Simulation summary

formula & symmetry & functional & modulus of rigidity [GPa] & E-modulus [GPa] & ν & D_calc [g/cm3] & bulk modulus B [GPa] & universal anisotropy index A^U \\
\hline
ThCu2K2S4 & C2/m & r2SCAN & 20.9 & 53.6 & 0.28 & 4.51 & 40.6 & 1.5 \\
Al3CoY8 & P63mc & r2SCAN & 33.5 & 83.5 & 0.25 & 4.51 & 53.9 & 0.28 \\
Ni3Ta2S8 & Pbam & r2SCAN & 31.1 & 73.0 & 0.17 & 5.37 & 31.7 & 1.6 \\
Ga4CoCa & Pmma & r2SCAN & 51.9 & 128 & 0.23 & 6.16 & 79.5 & 0.33 \\